Calculated properties

| Crystal | Case | Functional | Remark | Vertical photoionization energy (electron release from charge -1) [eV] |
|---|---|---|---|---|
| monoclinic HfO2 | B at an interstitial site (B_i), overall spin moment 1 μB when the defect charge is 0, 0 μB when it is -1 | HSE06 | one charge is never the lowest (negative U); such energies were too low in their lab check | 2.52 |